{"compound": "monoclinic BaRu2O8", "space_group": "C2/m, no. 12", "method": "r2SCAN+U", "shear modulus G [GPa]": 9, "Young's modulus of elasticity [GPa]": 26}
{"compound": "orthorhombic Tb2Ni2Al", "space_group": "Cmmm, no. 65", "method": "DFT (r2SCAN)", "formation enthalpy [eV/atom]": -0.5}